Computed values

| compound | space group | case | method | remark | result |
|---|---|---|---|---|---|
| molybdenum phosphide | No. 156 | aluminum substituting for molybdenum (Al_Mo), 1 of 18 replaced | HSE06 hybrid DFT | - | electronic DOS in a window of about ±0.4 eV centered on the Fermi energy 0.310 states/eV per atom |
| Sc2ZrZn | No. 123 | - | r2SCAN meta-GGA | doubtful | Fermi-surface average of vF 2.422 10⁵ m/s |
| TaRuCu2 | I4/mmm | (100) surface, 3.6 Å film | r²SCAN+SOC | - | surface energy 2.3 J m-2 |
| LaScPt2Zn | No. 119 | (100) surface, d_slab = 4.1 Å | DFT (PBEsol) | - | surface energy 1.3 J m-2 |
| La6CO5 | No. 12 | - | r²SCAN+D3(BJ)-ATM | - | formation energy from the elements -2.7 eV atom⁻¹ |
| AgBiOSe | No. 129 | (101) surface, d_slab = 3.7 Å | r²SCAN+D3(BJ)-ATM | - | surface energy 0.6 J m-2 |
| Ti5Ru3 | P4/mmm | - | PET-MAD-S 1.6 (machine-learned potential) | - | mean atomic volume 15 A^3/atom |
| TaWMo4Al2 | No. 166 | neutral aluminum antisite on the molybdenum site (Al_Mo) (8-fold site), periodic cell with 32 atoms | HSE06 hybrid DFT | - | electronic DOS in a window of about ±0.4 eV centered on the Fermi energy 0.678 states/eV per atom |
| PtAg2 | No. 164 | - | HSE06 hybrid DFT | - | electronic DOS in a window of about ±0.2 eV centered on the Fermi energy 0.292 states/eV per atom; Fermi-surface average of vF 10.82 10⁵ m/s |
| SbTeBr | No. 156 | - | MACE-MPA-0+D3(BJ) (machine-learned potential) | - | mean atomic volume 34 A^3/atom |
| Co2WSi3 | No. 115 | neutral cobalt antisite on the silicon site (Co_Si) (site 2 of 3), periodic cell with 24 atoms | DFT (PBEsol) | doubtful: the moment doesn't fit the electron count, so bands are partly filled on this k-mesh | net μ_spin per cell 2.265 μB; highest spin moment of any atom 1.465 μB |
| CaHe2ZrF6 | No. 225 | (110) surface, d_slab = 12.1 Å | r²SCAN+D3(BJ)-ATM | - | IP 9.2 eV |